a-Ta2O5 slab with a surface OH concentration of 4.7 per nm², reaction O-H* + O-Hf(C5H5)(NMe2)2* → (O)2Hf(C5H5)(NMe2)* + HNMe2 (later ligand exchange; following O-H* + HfCp(NMe2)3 → O-Hf(C5H5)(NMe2)2* + HNMe2; the grafted Hf is bonded to one O of the surface), lateral cell size 1.27 nm²; r2SCAN+rVV10 (remark: one patch of a glass that a learned potential made; the starting surface has a lower form); saddle-point distance R(H···N) of the bond formed in the reaction: 1.30 Å; saddle-point distance R(Hf···O) of the bond formed in the reaction: 3.39 Å; saddle-point distance R(O···H) of the bond broken in the reaction: 1.19 Å; saddle-point distance R(Hf···N) of the bond broken in the reaction: 2.17 Å; TS imaginary frequency (lower bound): 658 cm^-1
YAG (YAG), Ti substitutional on Al, Wyckoff site 16a, coordination number 6 with O ligands, mean distance 1.92 Å, optimal growth conditions for this dopant, elemental-referenced chemical potentials -0.98 eV (Ti) and -1.43 eV (Al); r2SCAN with HSE06 band edges (remark: the defect may not keep this charge in a larger cell; not checked against measurements); formation energy at the VBM for charge state -3: 19.66 eV
bare β-Ga2O3(010), surface Ga atom (bonded to 3 O, and to C of the adsorbate; 0.1 Å above the adsorbate-free surface's top heavy atom) beside reacted ZnEt2 (split into C2H5Zn (on Ga and O) and C2H5 (on Ga)), coverage 0.73 per nm²; r2SCAN ΔSCF on r2SCAN+rVV10 geometries (remark: its lab check passed, but had no case like this; the surface is metastable, as it has a lower form; its calibration, in a metal, may not carry over; other products may be lower); Ga 2p3/2 binding energy (referenced to the vacuum level of the adsorbate-free surface, calibrated to one measured line): 1122.66 eV
M-phase (P21/c) Hf0.5Zr0.5O2 (-101) film with 8 layers of metal ions and vacuum on both sides, Hf/Zr alternating plane by plane, after adsorption of 1 NH3 per side per 35 Å² cell; r2SCAN+rVV10 (remark: not checked against measurements); net Bader charge averaged over surface NH3 units each bonded to 1 metal ion: 0.05 e
amorphous phase of In-Ga-Zn-O with 3:2:1 cation stoichiometry, In atom (bonded to 5 O; 3.67 Å from the defect) at interstitial H (charge +1; as a hydroxyl; nearest metals Zn at 2.4 Å, In at 2.6 Å, Zn at 2.8 Å, Ga at 3.2 Å and Ga at 3.4 Å); r²SCAN (remark: such values missed their lab check, which had only other elements; a learned potential made the glass); ¹¹⁵In nuclear quadrupole coupling constant (C_Q): 153 MHz; asymmetry parameter of the nuclear quadrupole interaction: 0.10
2D TaOBrI of NbOI2 type with alternating Br–I bridge order and metal pairing across Br, polar initial guess, then relaxed; GGA-PBEsol (remark: the same calculation in r2SCAN+rVV10 missed its lab check; it has no polar well); polar displacement of the metals along the metal-oxygen chain axis: 0.000 Å
the first transition state in the aqueous cleavage of the In-N bond of InCl2(H2O)-NHIn(OH)2(H2O) (a cluster model of InN) by HCl, 3 further explicit waters, etchant at 1 mol/L, its parts already together, a path on which the metal first binds the new group; at this point: In-Cl forms; ωB97M-V/SMD//B3LYP-D4; In-N Wiberg bond order (bond to the leaving group): 0.45; partial charge on the central In from IAO population analysis: 1.24 e; IAO atomic charge on the departing N atom: -0.99 e; In-Cl Wiberg bond order (forming bond): 0.19
polar orthorhombic (Pca21) Hf0.5Zr0.5O2 with Sc on 9.38% of the cation sites and V on 9.38% of the cation sites, stress-free, one quasi-random Hf13Zr13Sc3V3O64 cell, lowest unconstrained path found for polarization reversal in 32 formula units; r2SCAN+rVV10; saddle-point volume per cation site: 33.43 Å^3; calculated E_g (at the transition state): 2.58 eV
elementary reaction ZrI4(ads) + SiCl3(ads) → ZrI3(ads) + SiCl3I(ads) on the Si-terminated (021) surface of ZrSi2 in the c < a < b setting; rev-vdW-DF2 (remark: this method missed its lab check; only an estimate, as no saddle converged); E_TS − E_IS, with the reactants adsorbed separately as the initial state: 0.88 eV
hafnon (hafnium silicate), Ti–H complex (Ti_Hf–H_i), charge 0, spin 1/2, about C1 symmetry, nucleus: O with 1 Si at 1.62 Å, 1 Ti at 2.14 Å and 1 Hf at 2.23 Å, 2.14 Å from the atom with the most spin; r2SCAN on HSE06 geometries (remark: in a test radical the isotropic part was over 25% off the all-electron value); ¹⁷O isotropic hyperfine coupling constant: 1.44 MHz; electron–nuclear dipolar coupling constant T for ¹⁷O (A∥ = A_iso + 2T): -1.73 MHz
gaseous NbCl5(PH3), name: pentachloro(phosphine)niobium; CCSD(T)//ωB97X-D3(BJ) (remark: not checked against measurements); ionization energy without geometry relaxation: 10.45 eV; vertical EA: 2.64 eV; EA_ad: 3.03 eV; first VDE of the corresponding monoanion: 3.27 eV
rutile titanium dioxide, Ni substitutional on Ti, charge 0, atom: Ti with 6 O at 1.93 to 2.00 Å, 3.5 Å from the defect; HSE06 ΔSCF on r2SCAN geometries (remark: such values missed their lab check, which had only other elements; metastable, as the same atoms form a lower defect; the ground state's spin is unsure); ΔE_B(Ti 2p) relative to the perfect crystal: -0.04 eV